{"compound": "TaCoNi", "space_group": "Cmcm", "method": "SCAN+rVV10", "volume [A^3/atom]": 12}
{"compound": "PbHg₂S₃", "space_group": "P3m1", "system": "on the lattice of PbCd2S3", "method": "HSE06", "remark": "doubtful", "reciprocal of the direction-averaged inverse hole effective mass [mₑ]": 0.696}
{"compound": "Pb₂Cd₄Se₃Te₃", "space_group": "Cm", "method": "evGW@r²SCAN", "calculated bandgap [eV]": 1.7}
{"compound": "Sr₂Zn₃Ga₄Pb", "space_group": "P4̄m2", "method": "r²SCAN", "volume [A^3/atom]": 22}
{"compound": "SrCu₂NiF₈", "space_group": "P2/m", "method": "MACE-MPA-0 (machine-learned potential)", "remark": "not the ground state; doubtful; without LO-TO splitting", "highest-frequency Γ mode without LO–TO splitting [cm^-1]": 452}
{"compound": "ordered InSe₁.₂₅S₀.₇₅", "space_group": "Cm", "system": "Cm order with 52% unlike pairs", "method": "HSE06+D3", "calculated minimum direct band gap [eV]": 1.033, "relative energy taking the Cm atomic ordering with 44% unlike-species pairs as zero [meV/atom]": -3.702}
{"compound": "ordered In₀.₅Al₀.₅S", "space_group": "Ima2", "method": "rev-vdW-DF2", "calculated minimum direct band gap [eV]": 1.661}
{"compound": "C15 ScAl₂", "method": "MACE-MPA-0 (machine-learned potential)", "remark": "without LO-TO splitting", "highest-frequency Γ mode without LO–TO splitting [cm^-1]": 418}
{"compound": "HfTaVN₃", "space_group": "P3m1", "system": "on the lattice of HfTaNbN3", "method": "r²SCAN", "calculated bandgap [eV]": 0.0}
{"compound": "ordered YSn₀.₇₅Si₁.₂₅", "space_group": "C2", "method": "rev-vdW-DF2", "DOS within ~0.4 eV of EF [states/eV per atom]": 0.421}
{"compound": "HfZrSn2Se8", "space_group": "P-1", "method": "HSE06+D3(BJ)", "remark": "doubtful", "calculated minimum direct band gap [eV]": 0.233}
{"compound": "HgMgSeTe", "space_group": "P3m1", "method": "SevenNet-0 (machine-learned potential)", "softest optical mode frequency at q = 0 (negative if unstable) [cm^-1]": 20.98}